DFT results

the aqueous cleavage of the Ge-O bond of Ge(SiH3)3-OH (a cluster model of SiGe) by HF, 3 further explicit waters, etchant at 1 mol/L, direct path with no adduct by r2SCAN-D4/SMD//B3LYP-D4 (remark: this method missed its lab check; the change with temperature is unreliable) → log10 of the Eyring rate per bond in s⁻¹ (80 °C, 1 mol/L of etchant) 2.3
baddeleyite-type HfO2, S–vacancy defect pair (SO–VO), ground-state structure at each charge state q by DD-r2SCAN (remark: not checked against measurements) → relaxation volume (charge 0) 1.8 Å³, slope of the formation energy with tensile biaxial strain in the (001) plane (charge 0) -250 meV/%, slope of the formation energy with tensile strain under uniaxial stress along [100] (charge 0) -16 meV/%
AuAl2 (space group Fm-3m), interstitial O next to a vacancy of Al by DFT (PBEsol) (remark: not checked against measurements; a lower pair with a displaced host atom isn't counted; a host atom left its site as it relaxed; only metastable, as the same atoms are lower as a pair) → formation energy relative to that of O's most stable site (extreme Au-rich limit, where a native defect costs no energy) 1.17 eV, formation energy relative to that of O's most stable site (extreme Al-rich limit, where a native defect costs no energy) 2.85 eV, formation energy relative to that of O's most stable site (chemical potentials midway between their two extremes) 1.60 eV
B4 ZnO, N–S defect pair (NO–SO), charge 0, spin 1/2, about Cs symmetry, nucleus: Zn with 3 O at 1.96 to 1.99 Å and 1 N at 1.97 Å, 1.97 Å from the atom with the most spin, mean of 2 alike by r2SCAN on HSE06 geometries → quadrupole coupling eQVzz/h of ⁶⁷Zn 6.20 MHz, net spin on the atom (in its Voronoi cell) 0.032 electrons
H-terminated Ge(111) (one H per surface Ge atom), etch step (*Ge)GeHF2 + H2O(g) → *GeH + GeHF2(OH)(g) (H2O breaking the last Ge-Ge back bond), simulation box with 1.25 nm² in-plane area by r2SCAN+rVV10 → length of the new Ge-H bond in the product 1.54 Å
P-doped 2H-WSe2 (P63/mmc) with 1% of Se sites substituted (3.2×10²⁰ cm⁻³), bulk layered structure, periodically repeated neutral impurities, r2SCAN+rVV10 lattice of the pure host, spin-orbit coupling not included by r2SCAN on r2SCAN+rVV10 geometries (remark: not checked against measurements; the sampled k-points may miss some valleys) → Fermi level below the valence band edge (undoped host with as many holes in jellium) 0.199 eV
reaction 1/2 [ScCl3]2(g) + 5/2 SiH3CH3(g) → ScSi(s) + 3/2 SiCl2(g) + 5/2 H2(g) + 5/2 CH4(g) by r2SCAN+rVV10//rev-vdW-DF2 (remark: this method missed its lab check, putting depositions too far uphill) → electronic reaction energy 3.11 eV, reaction free energy with each gas at 1 bar (200 °C) 1.21 eV, reaction free energy with each gas at 1 bar (300 °C) 0.82 eV, reaction free energy with each gas at 1 bar (400 °C) 0.44 eV
α-cristobalite SiO2(101) with 4.9 single silanols per nm², band of the symmetric C-H stretch of CH3 bonded to C (one mode per cell) at the reacting site after the step O-MoCl4* + BEt3 → O-MoEtCl3* + BEt2Cl (earlier: MoCl5 binds at O-H and loses Cl as HCl), 1.6 nm² cell by rev-vdW-DF2 (remark: such values missed their lab check in r2SCAN+rVV10; the product may have lower forms) → harmonic wavenumber 2914 cm-1